Compound; Space group; Case; Functional; Remark; Result
trigonal Hf10Ga6C; P-31m, trigonal; (11-20) facet, slab thickness = 7.9 Å; HSE06; -; theoretical energy gap 0.0 eV
Cs2RuCl6; Fm-3m; (110) surface, 7.2 Å film; AM05; doubtful: it includes the strain energy of another functional's geometry; specific surface energy 0.1 J m-2